Within HSE06 hybrid DFT, CoCu2Al3 (C2/m) is found to have a formation enthalpy of -0.25 eV/atom.
the tantalum ruthenium nitride Ta2RuN (P-6m2) was studied in HSE06 hybrid DFT, where its formation enthalpy equals -0.51 eV/atom.
the hafnium tungsten silicide HfWSi (Ima2) was studied in vdW-DF-C09, where its formation enthalpy equals -0.45 eV/atom.
GaB2P3 (P3m1) was studied in RPA@r²SCAN, where its formation enthalpy equals -0.28 eV/atom.